According to r2SCAN+rVV10, K2CuAs [Cmcm] (at 300 K) has a phonon frequency at 50% of cumulative κ_lat (grain size 100 nm) of 44 cm⁻¹ and a phonon frequency at 90% of cumulative κ_lat (grain size 100 nm) of 114 cm⁻¹. According to HSE06 + spin-orbit coupling, holes in anatase TiO2 [I41/amd] has a Seebeck coefficient α for a doping density of 1e+18/cm³ at 600 K of 783 μV K⁻¹, a Seebeck coefficient α for a doping density of 1e+19/cm³ at 600 K of 585 μV K⁻¹, a Seebeck coefficient α for a doping density of 1e+20/cm³ at 600 K of 389 μV K⁻¹ and a Seebeck coefficient α for a doping density of 1e+21/cm³ at 600 K of 207 μV K⁻¹. According to HSE06 + spin-orbit coupling, electrons in Ag2TiTeO6 [R3] has a (S²σ/τ)_max at T = 300 K of 3.5 ×10¹⁰ W/(m K² s), a (S²σ/τ)_max at T = 600 K of 11 ×10¹⁰ W/(m K² s) and a (S²σ/τ)_max at T = 900 K of 20 ×10¹⁰ W/(m K² s). At the HSE06 + spin-orbit coupling level, AgBi₂InS₅ [Cmc2₁, No. 36] shows an intrinsic carrier concentration at 900 K of 1.4e+16 per cm³. According to r2SCAN + spin-orbit coupling, conduction electrons in SrPdF₄ [I4/mcm, No. 140] has a Seebeck coefficient α for a doping density of 1e+18/cm³ at 300 K of -658 μV K⁻¹, a Seebeck coefficient α for a doping density of 1e+19/cm³ at 300 K of -460 μV K⁻¹, a Seebeck coefficient α for a doping density of 1e+20/cm³ at 300 K of -267 μV K⁻¹ and a Seebeck coefficient α for a doping density of 1e+21/cm³ at 300 K of -109 μV K⁻¹. According to DFT (r2SCAN), NdPS [Pnma] (at 600 K) has a phonon frequency at 50% of cumulative κ_lat (grain size 100 nm) of 72 cm⁻¹ and a phonon frequency at 90% of cumulative κ_lat (grain size 100 nm) of 151 cm⁻¹. At the DFT (r2SCAN) level, YbBO₃ [R3̄c, No. 167] (at a temperature of 300 K) shows an a-axis phonon thermal conductivity κph of 5.2 W/m·K, a b-direction phonon thermal conductivity kph of 5.2 W/m·K and a κph ∥ c of 6.3 W/m·K. According to DFT (r2SCAN), alpha-BP₃N₆ has an rms displacement u_rms of N along [100] at T = 298 K of 0.061 Å, a b-axis RMS displacement of N at 298 K of 0.061 Å and a root-mean-square displacement of nitrogen along the c axis at 298 K of 0.065 Å.